Computed values

* Se6SnTi2 (No. 162): HLE17 density of states within about 0.2 eV of the Fermi level 0.235 states/eV per atom
* B2 W0.5Mo0.5, +2% biaxial strain parallel to (001): EAM (force field) energy relative to the unstrained cell 20.82 meV/atom, mean in-plane stress, positive in tension 10.32 GPa
* CoFeInTi (No. 216): DFT-PBEsol lowest optical phonon at the zone centre (negative if imaginary) 229.2 cm⁻¹
* C14H12O8S4 (No. 2), at p = 1.5 GPa: rVV10 hole mass (harmonic mean over directions) 1.799 m_e
* As2Cr3O2Pb2 (No. 119), -3% equibiaxial strain in (001), other strain components zero: DFT (LDA) net moment 0.36 μB per atom
* Rh6PdCu (C2/m), +1.5% biaxial strain in the (001) plane: DFT-r2SCAN density of states within about 0.4 eV of the Fermi level 1.333 states/eV per atom, energy relative to the unstrained cell 7.655 meV/atom, mean in-plane stress, positive in tension 5.818 GPa
* AuTa4 (No. 69), +0.8% biaxial strain parallel to (001): MS-B86bl density of states within about 0.2 eV of the Fermi level 0.937 states/eV per atom
* 6H-SZn, +2% equibiaxial strain in (10-10), other strain components zero: PET-OMat-S (machine-learned potential) energy relative to the unstrained cell 7.989 meV/atom, mean in-plane stress, positive in tension 3.018 GPa
* Mg2NSc6 (No. 225): DFT-HSE06 (remark: without LO-TO splitting) top optical phonon 399 cm⁻¹
* Al2SeSn (No. 122), at p = 4 GPa: SCAN calculated smallest direct gap 1.499 eV
* Hf2OsV3 (No. 166): DFT-r2SCAN (remark: doubtful: two programs disagree under PBEsol) refractive index at 589 nm 3.649, extinction coefficient at 589 nm 4.759, extinction coefficient at 193 nm 2.491
* O6SnSr2Zr (No. 12): DFT-PBEsol energy of formation -2.86 eV per atom
* CPbZr3 (No. 63), -1.6% biaxial strain parallel to (010): DFT-r2SCAN volume 19.4 Å³ per atom
* GaAlN2 (C2/m): PET-OMAD-S+D3(BJ) (machine-learned potential) bulk modulus 134 GPa
* NiAg6 (I4/mmm): DFT-HSE06 (remark: doubtful: it includes the strain energy of another functional's geometry) energy of formation 0.13 eV per atom
* C8H8O2S2 (No. 2): r²SCANh calculated band gap 1.94 eV